Computed values

Mg2ZnO3 (space group C2/m, #12) (biaxially strained by -3% in the (001) plane, cell otherwise fixed) was studied in PBE0@PBE, where its calculated energy gap equals 5.75 eV.